Calculated properties

junction with 4 atomic layers of bcc Ta(110) sandwiched between two bcc Mo(110) electrodes, stacking listed from the bottom, up to 3.1% strain, close-packed rows aligned / r2SCAN + Landauer transport (remark: this method missed its lab check on sharp joins of pure metals; an idealized interface) / specific resistance 0.760 fΩ m² / mean electron reflection probability 46.1 % / Landauer conductance per area 0.6072 ×10¹⁵ S/m²
CsCl-type RuAl(110) / about 5 Å of melt-quenched TaN / CsCl-type RuAl(110) junction, average over 3 small realizations, bottom layer first, close-packed rows parallel / r2SCAN + Landauer transport (remark: this method missed its lab check on sharp joins of pure metals; a learned potential made the glass; the film has reacted with the leads; it has moments that may be an artifact) / specific resistance 3.79 fΩ m²
IrAl (CsCl prototype) with Al-for-Ir substitution at the asymmetric (3 -4 0)/(2 -11 10) CSL boundary (Σ75, 52.2°), 1.49 antisites per square nanometer, most stable of the structures examined / r2SCAN + Landauer transport (remark: this method missed its lab check on pure metals' clean boundaries; may not be converged) / specific resistance 8.71 fΩ m² / mean electron reflection probability (incident from the (3 -4 0) grain) 72.8 % / mean electron reflection probability (incident from the (2 -11 10) grain) 73.0 % / Landauer conductance per area 0.08369 ×10¹⁵ S/m²
fcc Rh(111) / 4 atomic planes of fcc Al(111) / fcc Rh(111) junction, ordered from bottom to top, strained by ≤ 3.2%, parallel close-packed rows, top and bottom leads aligned / LAK + Landauer transport (remark: the same calculation in r2SCAN missed its lab check on sharp joins of pure metals; an idealized interface) / specific resistance 0.979 fΩ m² / mean electron reflection probability 68.3 % / Landauer conductance per area 0.6980 ×10¹⁵ S/m²
θ-CuAl2 grain boundary (asymmetric, 61°, planes (-5 5 -2)/(-1 1 1)) / r2SCAN + Landauer transport (remark: this method missed its lab check on pure metals' clean boundaries) / specific resistance 0.491 fΩ m² / mean electron reflection probability (incident from the (-5 5 -2) grain) 30.8 % / mean electron reflection probability (incident from the (-1 1 1) grain) 32.9 % / Landauer conductance per area 0.6479 ×10¹⁵ S/m²
the asymmetric 48.9° grain boundary (1 -4 0)/(-10 -2 7) (Σ51) in L12 Al3Lu / r2SCAN + Landauer transport (remark: this method missed its lab check on pure metals' clean boundaries; a form of nearly equal energy has another resistance) / specific resistance 1.95 fΩ m² / mean electron reflection probability (incident from the (1 -4 0) grain) 53.1 % / mean electron reflection probability (incident from the (-10 -2 7) grain) 52.3 % / Landauer conductance per area 0.2700 ×10¹⁵ S/m²
[1-210]-tilt symmetric grain boundary on (10-14) in hcp-Os / PBEsol+SOC + Landauer transport (remark: the same calculation in r2SCAN missed its lab check) / specific resistance 0.828 fΩ m² / mean electron reflection probability 54.1 % / Landauer conductance per area 0.6533 ×10¹⁵ S/m²
the hcp Ru(0001) / about 10 Å of melt-quenched Ta3SiN2 / hcp Ru(0001) junction, mean of 3 small samples, listed from the bottom up, close-packed rows parallel / r2SCAN + Landauer transport (remark: this method missed its lab check on sharp joins of pure metals; a learned potential made the glass) / specific resistance 3.57 fΩ m²
the asymmetric 27.8° grain boundary (2 -8 7)/(-10 4 1) (Σ13) in bcc W / LAK + Landauer transport (remark: the same calculation in r2SCAN missed its lab check) / specific resistance 1.73 fΩ m² / mean electron reflection probability (incident from the (2 -8 7) grain) 54.6 % / mean electron reflection probability (incident from the (-10 4 1) grain) 57.0 % / Landauer conductance per area 0.3230 ×10¹⁵ S/m²
hcp Ru(0001) / ~10 Å melt-quenched W2C / hcp Ru(0001) junction, lowest total energy among 3 small samples, stack order bottom → top, close-packed rows aligned parallel / LAK + Landauer transport (remark: the same calculation in r2SCAN missed its lab check on sharp joins of pure metals; a learned potential made the glass; the film has reacted with the leads) / specific resistance 2.37 fΩ m² / mean electron reflection probability 80.1 % / Landauer conductance per area 0.3380 ×10¹⁵ S/m²
the Σ55 (756)[11-2] symmetric tilt grain boundary in fcc Cu / PBEsol + Landauer transport (remark: the same calculation in r2SCAN missed its lab check) / specific resistance 0.172 fΩ m² / mean electron reflection probability 16.1 % / Landauer conductance per area 0.9358 ×10¹⁵ S/m²
Σ11 (332)[1-10] symmetric tilt grain boundary in rock-salt TiN / r2SCAN + Landauer transport (remark: this method missed its lab check on pure metals' clean boundaries; may not be converged) / specific resistance 1.12 fΩ m² / mean electron reflection probability 59.4 % / Landauer conductance per area 0.5322 ×10¹⁵ S/m²
fcc Ag(111) / fcc Ir(111) interface, bottom layer named first, 12:13 surface-cell coincidence, residual strain ≤ 1.3%, close-packed rows at 16° to those of the preceding crystal / LAK + Landauer transport (remark: the same calculation in r2SCAN missed its lab check; an idealized interface) / specific resistance 0.739 fΩ m² / mean electron reflection probability (incident from the lower Ag) 27.3 % / mean electron reflection probability (incident from the upper Ir) 65.5 % / Landauer conductance per area 0.6277 ×10¹⁵ S/m²
Σ9 (552)/(-1-12)[1-10] asymmetric tilt grain boundary in CsCl-type NiAl / LAK + Landauer transport (remark: the same calculation in r2SCAN missed its lab check on pure metals' clean boundaries; may depend on the cell's size) / specific resistance 0.939 fΩ m² / mean electron reflection probability (incident from the (552) grain) 49.8 % / mean electron reflection probability (incident from the (-1-12) grain) 49.4 % / Landauer conductance per area 0.5280 ×10¹⁵ S/m²
the C49 ZrSi2(001) / 7.3 Cl atoms per nm² / C49 ZrSi2(001) junction, listed from the bottom up, close-packed rows parallel / PBEsol + Landauer transport (remark: the same calculation in r2SCAN missed its lab check on sharp joins of pure metals; an idealized interface; may not be converged; a lower structure may exist) / specific resistance 14.2 fΩ m² / mean electron reflection probability 84.4 % / Landauer conductance per area 0.05958 ×10¹⁵ S/m²
Σ43 (761)[-111] symmetric tilt grain boundary in bcc Ta / PBEsol + Landauer transport (remark: the same calculation in r2SCAN missed its lab check; may depend on the cell's size) / specific resistance 0.469 fΩ m² / mean electron reflection probability 45.2 % / Landauer conductance per area 0.9640 ×10¹⁵ S/m²
asymmetric 45° (-3 0 -1)/(5 -3 4) interface in a bicrystal of C11b WSi2 / PBEsol + Landauer transport (remark: the same calculation in r2SCAN missed its lab check on pure metals' clean boundaries; sensitive to the cell, as the crystal has few channels; a form of nearly equal energy has another resistance) / specific resistance 23.4 fΩ m² / mean electron reflection probability (incident from the (-3 0 -1) grain) 76.4 % / mean electron reflection probability (incident from the (5 -3 4) grain) 77.9 % / Landauer conductance per area 0.03303 ×10¹⁵ S/m²
fcc Rh(111) / Al-terminated θ-CuAl2(110) junction, bottom layer first, 3 lower to 1 upper surface cells, strain at most 2.6%, close-packed rows parallel / LDA + Landauer transport (remark: the same calculation in r2SCAN missed its lab check on sharp joins of pure metals; an idealized interface; its magnetic state is unsure) / specific resistance 1.56 fΩ m² / mean electron reflection probability (incident from the lower Rh) 80.1 % / mean electron reflection probability (incident from the upper CuAl2) 53.7 % / Landauer conductance per area 0.4274 ×10¹⁵ S/m²
Σ13 (111) twist grain boundary in fcc Ir / PBEsol+SOC + Landauer transport (remark: the same calculation in r2SCAN missed its lab check) / specific resistance 0.457 fΩ m² / mean electron reflection probability 45.3 % / Landauer conductance per area 0.9924 ×10¹⁵ S/m²
Mo/TaN/Mo trilayer of bcc Mo(110) and approximately 10 Å of TaN quenched from the melt, average over 3 small realizations, bottom layer first, close-packed rows parallel / r2SCAN + Landauer transport (remark: this method missed its lab check on sharp joins of pure metals; a learned potential made the glass) / specific resistance 3.71 fΩ m²
Σ27 (115)[1-10] symmetric tilt grain boundary in rock-salt TaC / r2SCAN + Landauer transport (remark: this method missed its lab check on pure metals' clean boundaries; may not be converged) / specific resistance 1.96 fΩ m² / mean electron reflection probability 66.6 % / Landauer conductance per area 0.3399 ×10¹⁵ S/m²
the bcc Mo(110) / 14.2 O atoms per nm² / bcc Mo(110) junction, listed from the bottom up, close-packed rows parallel / PBEsol + Landauer transport (remark: the same calculation in r2SCAN missed its lab check on sharp joins of pure metals; an idealized interface) / specific resistance 3.44 fΩ m² / mean electron reflection probability 80.4 % / Landauer conductance per area 0.2336 ×10¹⁵ S/m²
the hcp Ru(0001) / CsCl-type NiAl(110) junction, listed from the bottom up, matched at 11:6 surface cells, strained by up to 1.7%, close-packed rows parallel / r2SCAN + Landauer transport (remark: this method missed its lab check on sharp joins of pure metals; an idealized interface) / specific resistance 1.31 fΩ m² / mean electron reflection probability (incident from the lower Ru) 71.7 % / mean electron reflection probability (incident from the upper NiAl) 53.7 % / Landauer conductance per area 0.4788 ×10¹⁵ S/m²
bcc Mo(110) / FeB-type TiSi(010) junction, bottom layer named first, 14:3 surface-cell coincidence, residual strain ≤ 1.6%, close-packed rows at 1° to those of the preceding crystal / r2SCAN + Landauer transport (remark: this method missed its lab check on sharp joins of pure metals; an idealized interface; it has moments that may be an artifact; a lower structure may exist) / specific resistance 5.09 fΩ m² / mean electron reflection probability (incident from the lower Mo) 88.7 % / mean electron reflection probability (incident from the upper TiSi) 46.5 % / Landauer conductance per area 0.1328 ×10¹⁵ S/m²